Computed values

formula  space group  method  heat of formation [eV atom⁻¹]
Li2TlAsSe4  I-42m  AM05  -0.55
tetragonal Sc5GeTe4  I4/m  r2SCAN  -1.29